Calculated properties

DFT-r2SCAN predicts that a substitutional phosphorus impurity at the boron site (PB) in ZnPt9La3B2 (space group P-3m1) (1 out of 4) has an a of 5.758 Å, a c-axis lattice parameter of 9.737 Å, a mean distance between the dopant and its 6 nearest neighbours of 2.434 Å and a relative change in volume per atom of 2.760 %.

DFT-HSE06 gives Sn6Au5PtSb6 (space group P1) (pair in the middle configuration) (remark: doubtful: it includes the strain energy of another functional's geometry) a pair interaction energy E_int (negative values indicate attraction) of -0.164 eV.

DFT-HSE06 gives Zn2Hg2MgSe5 (space group I-4m2) a computed width of the largest electronic gap close to EF of 1.331 eV and a computed occupied-unoccupied gap of 1.331 eV.

DFT-r2SCAN predicts that a neutral missing germanium atom (VGe) in Co3Y2Ge (space group P63/mmc) (36-atom supercell) has an average outward breathing displacement of the defect's nearest neighbours of -0.027 Å and a largest displacement magnitude among host-lattice atoms of 0.141 Å.